DFT results

With DFT (r2SCAN), we obtain for an ordered alloy with Sn on 1 of 8 Al sites in aluminium nitride in P6<sub>3</sub>mc, no. 186 (B4 parent lattice, cell formula Al<sub>7</sub>SnN<sub>8</sub>, cell symmetry P3m1, total charge 0, tensile axis [0001], uniaxial stress conditions) (remark: run without spin, though a magnetic state lies lower at the highest stress) a length of the most stretched Al–N bond at 11.2% tensile strain of 2.300 Å, a length of the most stretched Al–N bond at 11.9% tensile strain of 2.359 Å and a length of the most stretched Al–N bond at 12.5% tensile strain of 2.502 Å.